Simulation summary

Formula; System; Theory; Remark; Result
amorphous In-Ga-Zn oxide (In:Ga:Zn = 4:2:3); "O atom (bonded to 2 Ga and 1 Zn; 2.67 Å from the defect) at an O vacancy with one H 2.8 Å away (charge -1; as H on metal; the missing O was bonded to 3 In; the metals nearest to the vacant site are In at 1.9 Å, In at 2.0 Å, In at 2.5 Å, In at 3.1 Å and In at 3.2 Å)"; LAK on r²SCAN geometries; "such values missed their lab check; a learned potential made the glass; metals trap two of the electrons, and in HSE06 such forms are almost never as stable as charge +1"; ¹⁷O quadrupolar coupling constant C_Q 5.14 MHz
amorphous Ga2O3; O atom (bonded to 3 Ga at 1.83 to 1.91 Å) (the highest in coupling of 5 such), defect-free, quenched sample 5; r²SCAN with semicore states; "such values missed their lab check; a learned potential made the glass"; ¹⁷O quadrupolar coupling constant C_Q 6.43 MHz
In-Zn-O in the amorphous phase (In:Zn at. ratio 1:2); "O atom (bonded to 3 In and 1 Zn; 3.09 Å from the defect) at an O vacancy (charge 0; the missing O was bonded to 1 In and 3 Zn; nearest metals Zn at 1.7 Å, Zn at 1.8 Å, In at 2.2 Å, Zn at 2.7 Å and In at 3.0 Å)"; LAK on r²SCAN geometries; "such values missed their lab check; a learned potential made the glass; it may ionize in a larger cell; includes a lasting rearrangement of the glass"; ¹⁷O quadrupolar coupling constant C_Q -2.64 MHz
Ga-Zn-O in the amorphous phase (Ga:Zn at. ratio 1:2); "O atom (bonded to 4 Zn; 2.69 Å from the defect) at interstitial H (charge -1; as a hydroxyl; nearest metals Zn at 2.4 Å, Zn at 2.5 Å, Zn at 2.6 Å, Zn at 2.6 Å and Ga at 3.2 Å)"; HSE06 on r²SCAN geometries; "such values missed their lab check; a learned potential made the glass; metals trap two of the electrons, and in HSE06 such forms are almost never as stable as charge +1; includes a lasting rearrangement of the glass; the sign means little, as η is near 1"; ¹⁷O quadrupolar coupling constant C_Q -2.91 MHz
a-InGaZnO (In:Ga:Zn = 2:3:1); "O atom (bonded to 2 Ga; to 2 In and 2 Ga without the defect; 2.70 Å from the defect) at an O vacancy with one H 2.9 Å away (charge -1; as H on metal; the missing O was bonded to 2 In and 2 Ga; the metals nearest to the vacant site are Zn at 0.9 Å, In at 2.2 Å, In at 2.4 Å, Ga at 2.6 Å and Zn at 3.4 Å)"; LAK on r²SCAN geometries; "such values missed their lab check; a learned potential made the glass; metals trap two of the electrons, and in HSE06 such forms are almost never as stable as charge +1"; ¹⁷O quadrupolar coupling constant C_Q -3.94 MHz
amorphous In-Ga-Zn oxide (In:Ga:Zn = 1:2:1); "O atom (bonded to 1 In and 2 Ga; 2.73 Å from the defect) at interstitial H (charge -1; as a hydroxyl; nearest metals Ga at 2.4 Å, Zn at 2.6 Å, In at 3.0 Å, Ga at 3.1 Å and Ga at 3.5 Å)"; HSE06 on r²SCAN geometries; "such values missed their lab check; a learned potential made the glass; it may ionize in a larger cell; metals trap two of the electrons, and in HSE06 such forms are almost never as stable as charge +1"; ¹⁷O quadrupolar coupling constant C_Q 5.83 MHz
Ga-Zn-O in the amorphous phase (Ga:Zn at. ratio 2:1); O atom (bonded to 2 Ga and 1 Zn at 1.82 to 2.03 Å) (the higher in coupling of 2 such), defect-free, quenched sample 3; r²SCAN with semicore states; "such values missed their lab check; a learned potential made the glass"; ¹⁷O quadrupolar coupling constant C_Q 5.72 MHz
In-Ga-O in the amorphous phase (In:Ga at. ratio 1:2); "O atom (bonded to 2 In and 2 Ga; 3.75 Å from the defect) at interstitial H (charge +1; as a hydroxyl; nearest metals Ga at 2.4 Å, Ga at 2.5 Å, In at 3.0 Å, Ga at 3.2 Å and Ga at 3.3 Å)"; HSE06 on r²SCAN geometries; "such values missed their lab check; a learned potential made the glass; includes a lasting rearrangement of the glass"; ¹⁷O quadrupolar coupling constant C_Q -2.21 MHz
In-Ga-O in the amorphous phase (In:Ga at. ratio 2:1); "O atom (bonded to 3 In and 1 Ga; 2.75 Å from the defect) at an O vacancy (charge 0; the missing O was bonded to 1 In and 2 Ga; nearest metals In at 1.8 Å, Ga at 1.8 Å, Ga at 2.7 Å, Ga at 3.0 Å and In at 3.6 Å)"; LAK on r²SCAN geometries; "such values missed their lab check; a learned potential made the glass; the structure isn't a minimum in HSE06; it may ionize in a larger cell"; ¹⁷O quadrupolar coupling constant C_Q -2.41 MHz
amorphous In-Ga-Zn oxide (In:Ga:Zn = 3:2:1); "O atom (bonded to 4 In; 3.11 Å from the defect) at interstitial H (charge +1; as a hydroxyl; nearest metals In at 2.6 Å, In at 2.7 Å, In at 2.7 Å, Ga at 2.8 Å and In at 3.0 Å)"; LAK on r²SCAN geometries; "such values missed their lab check; a learned potential made the glass"; ¹⁷O quadrupolar coupling constant C_Q -2.16 MHz
amorphous Ga-Zn oxide (Ga:Zn = 5:1); "O atom (bonded to 3 Ga; 2.99 Å from the defect) (the lower in coupling of 2 such) at interstitial H (charge -1; as H on metal; nearest metals Ga at 1.6 Å, Zn at 1.9 Å, Ga at 3.0 Å, Ga at 3.2 Å and Ga at 3.2 Å)"; HSE06 on r²SCAN geometries; "such values missed their lab check; a learned potential made the glass; usually not the lowest form at this charge"; ¹⁷O quadrupolar coupling constant C_Q 3.86 MHz
Ga-Zn-O in the amorphous phase (Ga:Zn at. ratio 1:5); "O atom (bonded to 1 Ga and 3 Zn; 3.78 Å from the defect) at an O vacancy holding one H (charge -1; as H on metal; the missing O was bonded to 1 Ga and 3 Zn; nearest metals Ga at 1.6 Å, Zn at 1.8 Å, Zn at 2.1 Å, Zn at 2.7 Å and Ga at 3.2 Å)"; HSE06 on r²SCAN geometries; "such values missed their lab check; a learned potential made the glass; metals trap two of the electrons, and in HSE06 such forms are almost never as stable as charge +1"; ¹⁷O quadrupolar coupling constant C_Q 1.34 MHz
a-InGaZnO (In:Ga:Zn = 4:1:1); "O atom (bonded to 4 In; 2.98 Å from the defect) at an O vacancy (charge 0; the missing O was bonded to 4 In; nearest metals In at 1.8 Å, In at 2.0 Å, In at 2.4 Å, In at 2.7 Å and In at 3.6 Å)"; HSE06 on r²SCAN geometries; "such values missed their lab check; a learned potential made the glass; it may ionize in a larger cell"; ¹⁷O quadrupolar coupling constant C_Q -2.07 MHz
Ga-Zn-O in the amorphous phase (Ga:Zn at. ratio 1:1); "O atom (bonded to 1 Ga and 3 Zn; 3.99 Å from the defect) at interstitial H (charge +1; as a hydroxyl; nearest metals Zn at 2.4 Å, Ga at 2.4 Å, Zn at 2.4 Å, Ga at 2.6 Å and Zn at 3.0 Å)"; LAK on r²SCAN geometries; "such values missed their lab check; a learned potential made the glass"; ¹⁷O quadrupolar coupling constant C_Q 3.66 MHz
amorphous In-Ga oxide (In:Ga = 1:1); "O atom (of a hydroxyl; neighbours Ga at 1.94 Å (which has 5 O), In at 2.32 Å (6 O), In at 2.59 Å (5 O); H at 0.970 Å; 0.97 Å from the defect) at interstitial H (charge -1; as a hydroxyl; nearest metals Ga at 2.3 Å, Ga at 2.6 Å, In at 2.6 Å, In at 2.9 Å and Ga at 3.1 Å)"; HSE06 on r²SCAN geometries; "such values missed their lab check; a learned potential made the glass; metals trap two of the electrons, and in HSE06 such forms are almost never as stable as charge +1; includes a lasting rearrangement of the glass"; "¹⁷O quadrupolar coupling constant C_Q -6.12 MHz; ηQ 0.24"
In-Zn-O in the amorphous phase (In:Zn at. ratio 1:3); O atom (bonded to 1 In and 3 Zn at 1.96 to 2.30 Å), defect-free, quenched sample 5; r²SCAN with semicore states; "such values missed their lab check; a learned potential made the glass"; ¹⁷O quadrupolar coupling constant C_Q 2.46 MHz
a-InGaZnO (In:Ga:Zn = 1:4:1); "O atom (bonded to 1 In, 1 Ga and 1 Zn; 2.66 Å from the defect) at an O vacancy (charge +2; the missing O was bonded to 2 Ga and 1 Zn; nearest metals Zn at 2.0 Å, Ga at 2.4 Å, Ga at 3.0 Å, Zn at 3.5 Å and In at 3.6 Å)"; LAK on r²SCAN geometries; "such values missed their lab check; a learned potential made the glass"; ¹⁷O quadrupolar coupling constant C_Q 4.19 MHz
a-InGaZnO (In:Ga:Zn = 3:1:1); "O atom (bonded to 3 In and 1 Zn; 2.90 Å from the defect) at an O vacancy with one H 4.0 Å away (charge -1; as H on metal; the missing O was bonded to 2 In and 2 Zn; the metals nearest to the vacant site are Ga at 1.6 Å, In at 1.6 Å, Zn at 2.1 Å, Ga at 3.2 Å and Zn at 3.4 Å)"; r2SCAN; "such values missed their lab check; a learned potential made the glass; it may ionize in a larger cell; metals trap two of the electrons, and in HSE06 such forms are almost never as stable as charge +1"; "¹⁷O quadrupolar coupling constant C_Q -2.36 MHz; ηQ 0.70"
In-Ga-O in the amorphous phase (In:Ga at. ratio 1:5); "O atom (bonded to 1 In and 2 Ga; 2.40 Å from the defect) at an O vacancy holding one H (charge -1; as H on metal; the missing O was bonded to 1 In and 2 Ga; nearest metals Ga at 1.6 Å, In at 1.7 Å, Ga at 2.2 Å, Ga at 3.3 Å and In at 3.4 Å)"; LAK on r²SCAN geometries; "such values missed their lab check; a learned potential made the glass; metals trap two of the electrons, and in HSE06 such forms are almost never as stable as charge +1; includes a lasting rearrangement of the glass"; ¹⁷O quadrupolar coupling constant C_Q 5.54 MHz
amorphous In-Ga-Zn oxide (In:Ga:Zn = 1:1:4); "O atom (bonded to 2 Ga and 2 Zn; 3.80 Å from the defect) at an O vacancy with one H 3.0 Å away (charge -1; as H on metal; the missing O was bonded to 1 In and 2 Zn; the metals nearest to the vacant site are In at 1.5 Å, Zn at 1.7 Å, Zn at 2.6 Å, Ga at 3.1 Å and Zn at 3.1 Å)"; r2SCAN; "such values missed their lab check; a learned potential made the glass; metals trap two of the electrons, and in HSE06 such forms are almost never as stable as charge +1"; "¹⁷O quadrupolar coupling constant C_Q -2.59 MHz; ηQ 0.55"
amorphous In-Ga-Zn oxide (In:Ga:Zn = 5:1:3); "O atom (bonded to 1 In, 1 Ga and 1 Zn; 2.67 Å from the defect) at an O vacancy holding one H (charge +1; as H on metal; the missing O was bonded to 1 In, 1 Ga and 1 Zn; nearest metals Ga at 1.7 Å, Zn at 1.8 Å, In at 2.3 Å, Zn at 3.4 Å and In at 3.5 Å)"; LAK on r²SCAN geometries; "such values missed their lab check; a learned potential made the glass"; ¹⁷O quadrupolar coupling constant C_Q 3.93 MHz
In-Zn-O in the amorphous phase (In:Zn at. ratio 2:1); "O atom (bonded to 2 In and 1 Zn; 3.98 Å from the defect) at interstitial H (charge -1; as a hydroxyl; nearest metals In at 2.4 Å, In at 2.7 Å, In at 2.7 Å, In at 3.3 Å and In at 3.4 Å)"; LAK on r²SCAN geometries; "such values missed their lab check; a learned potential made the glass; it may ionize in a larger cell; metals trap two of the electrons, and in HSE06 such forms are almost never as stable as charge +1"; ¹⁷O quadrupolar coupling constant C_Q 4.30 MHz
amorphous In-Ga-Zn oxide (In:Ga:Zn = 1:3:2); "O atom (bonded to 2 Ga and 1 Zn; 2.87 Å from the defect) at an O vacancy holding one H (charge -1; as H on metal; the missing O was bonded to 2 Ga and 2 Zn; nearest metals Ga at 1.8 Å, Zn at 2.2 Å, Ga at 2.4 Å, Zn at 3.3 Å and Ga at 3.6 Å)"; HSE06 on r²SCAN geometries; "such values missed their lab check; a learned potential made the glass; metals trap two of the electrons, and in HSE06 such forms are almost never as stable as charge +1"; ¹⁷O quadrupolar coupling constant C_Q 4.87 MHz
a-InGaZnO (In:Ga:Zn = 10:1:1); "O atom (bonded to 2 In and 1 Zn; 3.67 Å from the defect) at interstitial H (charge -1; as a hydroxyl; nearest metals In at 2.6 Å, In at 2.6 Å, In at 2.8 Å, In at 2.9 Å and Zn at 2.9 Å)"; r2SCAN; "such values missed their lab check; a learned potential made the glass; metals trap two of the electrons, and in HSE06 such forms are almost never as stable as charge +1; includes a lasting rearrangement of the glass"; "¹⁷O quadrupolar coupling constant C_Q 3.13 MHz; ηQ 0.77"
In-Zn-O in the amorphous phase (In:Zn at. ratio 5:1); "O atom (bonded to 3 In and 1 Zn; 2.76 Å from the defect) at an O vacancy (charge +2; the missing O was bonded to 3 In; nearest metals In at 2.2 Å, In at 2.4 Å, In at 2.7 Å, Zn at 2.9 Å and In at 3.4 Å)"; r2SCAN; "such values missed their lab check; a learned potential made the glass"; "¹⁷O quadrupolar coupling constant C_Q 2.80 MHz; ηQ 0.76"
a-InGaZnO (In:Ga:Zn = 5:1:6); O atom (bonded to 2 In and 2 Zn at 2.00 to 2.50 Å), defect-free, quenched sample 6; LAK on r²SCAN geometries; "such values missed their lab check; a learned potential made the glass"; ¹⁷O quadrupolar coupling constant C_Q 2.20 MHz
In₂O₃ (amorphous); "O atom (bonded to 4 In; 3.84 Å from the defect) at an O vacancy (charge +2; the missing O was bonded to 4 In; nearest metals In at 2.3 Å, In at 2.5 Å, In at 2.5 Å, In at 2.7 Å and In at 3.7 Å)"; LAK on r²SCAN geometries; "such values missed their lab check; a learned potential made the glass"; ¹⁷O quadrupolar coupling constant C_Q 2.74 MHz
a-InGaZnO (In:Ga:Zn = 2:1:2); "O atom (bonded to 2 In and 1 Zn; 2.94 Å from the defect) at an O vacancy (charge +2; the missing O was bonded to 1 In, 1 Ga and 2 Zn; nearest metals Ga at 2.1 Å, Zn at 2.4 Å, In at 2.6 Å, Zn at 2.8 Å and In at 3.1 Å)"; LAK on r²SCAN geometries; "such values missed their lab check; a learned potential made the glass; includes a lasting rearrangement of the glass"; ¹⁷O quadrupolar coupling constant C_Q 4.39 MHz